Calculated properties

| formula | symmetry | system | theory | remark | result |
|---|---|---|---|---|---|
| InP | F-43m | cadmium replacing indium at the intrinsic stacking fault on the (111) plane, charge state -1 | r²SCAN (VASP) | - | Q_Bader(Cd), site nearest the fault plane 0.6 e; closest cadmium–phosphorus contact at the position nearest the plane of the fault 2.566 Å; off-center displacement of Cd at the site closest to the fault plane 0.00 Å; Bader charge on Cd in the bulk-like region far from the fault 0.6 e; distance from Cd to its nearest P neighbor in the bulk-like region far from the fault 2.562 Å; Cd off-site displacement (far from the fault plane) 0.02 Å |
| dissociation step *RuCl2(CO)2 → *RuCl2(CO) + *CO on Cl/Ru(0001) with 5.9 Cl atoms per nm² already on the surface | - | lateral cell area: 1.02 nm² | rev-vdW-DF2 | this method missed its lab check on clean surfaces' barriers; the barrier may be too high, as the path starts above the reactants' lowest state; the saddle has no imaginary mode on a rigid slab; the barrier may be too low, as DFT didn't follow the whole path; an earlier saddle may be higher | activation barrier relative to the adsorbed reactant 1.09 eV; TS energy shift, covered minus clean surface, gas-referenced 3.02 eV |
| a-Si2N2O surface with 1.7 NH2 nm⁻², 3.4 OH nm⁻² and 3.4 NH nm⁻² | - | reaction O-H* + PH2(tBu) → O-PH(tBu)* + H2 (PH2(tBu) = (tert-butyl)phosphine), slab cell with a surface area of 1.18 nm² | r²SCAN+rVV10 | its edge-sharing tetrahedra may be unusually reactive; one patch of a glass that a learned potential made; the slab has a lower form | newly formed P-O bond length in the product 1.63 Å |
| acetic acid adsorbed on W(110), with half a layer of O in threefold hollows (2×1) | - | non-dissociative adsorption, θ = 0.88 nm⁻² | r²SCAN+rVV10 | not checked against measurements | energy of adsorption, negative when adsorption is favorable -1.34 eV |
| amorphous InGaZnO_x (In/Ga/Zn molar ratio 2/1/1) | - | O atom (bonded to 2 In, 1 Ga and 1 Zn at 1.85 to 2.46 Å), defect-free, melt-quenched sample 6 | HSE06 on r²SCAN geometries | such values missed their lab check; a learned potential made the glass | C_Q(¹⁷O) -2.12 MHz |
| atomic nitrogen incorporated interstitially just below the (111)-oriented Cu surface | - | 2.0 N atoms/nm², lowest-energy site 2.15–4.3 Å below the surface | rev-vdW-DF2 | this method missed its lab check on pure metals | absorption energy of N relative to NH3(g) − 3/2 H2(g) (negative = exothermic) 2.75 eV; energy with respect to surface-adsorbed N 0.55 eV |
| reaction GaH2Br(g) + e⁻ → GaH2⁺(g) + Br⁻(g) + e⁻ | - | - | PBE0-D3(BJ)//ωB97X-D3(BJ) | not checked against measurements | thermochemical onset at 0 K 7.73 eV |
| cyclopentadiene dehydrogenation (C5H6* → C5H5* + H*) on Ni/Si-terminated NiSi(111) | - | - | r²SCAN+rVV10//rev-vdW-DF2 | the same calculation in rev-vdW-DF2 missed its lab check | activation barrier relative to the adsorbed reactant 0.92 eV; transition-state level on the energy profile, with the gas-phase reactant as zero -1.38 eV |
| wurtzite GaN | - | chromium-for-gallium substitution (CrGa), net charge +1, S = 1 spin state, roughly trigonal (C_3v) | DFT-HSE06 | - | total net spin on chromium atoms 2.01 electrons; total net spin on gallium atoms 0.08 electrons; total net spin on nitrogen atoms -0.10 electrons |
| metathesis reaction CuCl + Al(C2H5)3 → Cu(C2H5) + Al(C2H5)2Cl in the gas phase | - | - | ωB97X-D3(BJ) | - | TS entropy at 298 K and 1 bar relative to separated reactants (singlet pathway, step 2 of 2) -182.7 J/(mol K); zero-point energy contribution to the transition-state enthalpy relative to the separated reactants (singlet pathway, step 2 of 2) 4.5 kJ/mol |
| gaseous ZrMeF | - | name: fluoro(methyl)zirconium | binary-encounter-Bethe (BEB) theory on Hartree-Fock orbitals with an ωB97M-V threshold | not checked against measurements; Hartree-Fock's electronic state may differ from DFT's; a ground state's spin is unsure | electron-impact ionisation rate coefficient for Maxwellian electrons at kT = 2 eV 1e-15 m³/s; electron-impact ionisation rate coefficient for Maxwellian electrons at kT = 3 eV 4.8e-15 m³/s; electron-impact ionisation rate coefficient for Maxwellian electrons at kT = 5 eV 2e-14 m³/s; electron-impact ionisation rate coefficient for Maxwellian electrons at kT = 10 eV 7.8e-14 m³/s |
| B- and P-doped silica glass with B:P:Si = 3:2:14 (simulated as Si28B6P4O75) | - | reaction Si-O + H2O → Si-OH + H-O of one molecule with one Si-O bond, representative scissile bond of 1.61 Å, attacked Si center 4-fold coordinated by O, departing O 2-fold by Si with a bond angle of 144° | PBE0-D3(BJ) on r²SCAN+rVV10 geometries | barely checked against measurements; the glass is a bond-switching model; probably about 0.2 eV too low, to judge by coupled cluster on molecules | TS energy (relative to the isolated molecule and bare glass) 1.44 eV |